Calculations on ZnSe (+1.8% shear deformation between [110] and [001]) with DFT-HSE06 yield a theoretical bandgap energy of 2.38 eV. Experiment gives unstrained ZnSe (cubic, F-43m) a band gap of 2.67 eV (300 K).
Calculations on ZrAs2O6F2 in P-3m1 (at 8 GPa) with HSE06+D3 yield a theoretical bandgap energy of 5.67 eV.
Calculations on orthorhombic In3AlAs3Sb in Pmm2 (at 2 GPa) with DFT-HSE06 yield a theoretical bandgap energy of 0.64 eV.
With HISS, we obtain for monoclinic PdTaNbS4Se2 in Cm a theoretical bandgap energy of 0.00 eV.
With DFT-HSE06, we obtain for orthorhombic BaSrAu2Ga2Sn4 in Amm2 a theoretical bandgap energy of 0.00 eV.
With DFT-HSE06, we obtain for rhombohedral Sn2Si3C4Ge in R3m (at 4.5 GPa) a theoretical bandgap energy of 0.00 eV.
Calculations on hexagonal CsCaCO3F in P-6m2 (same cell size and shape as CsPbCO3F) with DD-r2SCANH yield a theoretical bandgap energy of 8.27 eV.
Calculations on Sn4AsI3Br2 in C2/m with GW (G0W0 from HSE06) yield a theoretical bandgap energy of 0.97 eV.